RPBE on rescaled r2SCAN geometries predicts that C migration by the interstitial mechanism in Ti5Si3 (P63/mcm) (remark: not checked against measurements; a lower path may have been missed) has a migration energy E<sub>m</sub> along [001] excluding zero-point energy of 3.27 eV and an energy barrier for [001] diffusion with zero-point vibrational energy from r2SCAN of 3.24 eV.
PBEsol on rescaled r2SCAN geometries predicts that F migration by the interstitial mechanism in Ta5N6 (P63/mcm) (remark: not checked against measurements; the real crystal is probably full of vacancies, unlike this ideal one) has a migration energy E<sub>m</sub> along [001] excluding zero-point energy of 2.39 eV and an energy barrier for [001] diffusion with zero-point vibrational energy from r2SCAN of 2.42 eV.
r²SCAN gives diffusion of interstitial C in divanadium nitride (P-31m) (C kicks out N and takes its lattice site en route) (remark: not checked against measurements; the lowest interstitial has a host atom off its site, which may take a high barrier to reach; in the undisturbed crystal it would dissolve less, bind to vacancies more strongly and perhaps move faster) a migration energy E<sub>m</sub> along [001] excluding zero-point energy of 2.60 eV and a ZPE-corrected diffusion barrier along [001] of 2.59 eV.
r2SCAN+rVV10 on rescaled r2SCAN geometries gives diffusion of interstitial I in Al<sub>3</sub>Ni<sub>2</sub> (P-3m1) (resting state: I_Al + kicked-out Al) (remark: not checked against measurements; the lowest interstitial has a host atom off its site, which may take a high barrier to reach; in the undisturbed crystal it would dissolve less, bind to vacancies much more strongly and perhaps move faster; reaching this path from the most stable site may cost more) a migration energy E<sub>m</sub> along [001] excluding zero-point energy of 1.53 eV and an energy barrier for [001] diffusion with zero-point vibrational energy from r2SCAN of 1.52 eV.
r2SCAN+rVV10 on rescaled r2SCAN geometries predicts that H migration by the interstitial mechanism in Ta4N5 (I4/m) (remark: not checked against measurements) has a migration energy E<sub>m</sub> along [001] excluding zero-point energy of 2.04 eV and an energy barrier for [001] diffusion with zero-point vibrational energy from r2SCAN of 1.99 eV.
RPBE on rescaled r2SCAN geometries predicts that C migration by the interstitial mechanism in IrO2 (P42/mnm) (at rest C takes a site of O and pushes that atom out) (remark: not checked against measurements) has a migration energy E<sub>m</sub> along [001] excluding zero-point energy of 1.88 eV and an energy barrier for [001] diffusion with zero-point vibrational energy from r2SCAN of 1.85 eV.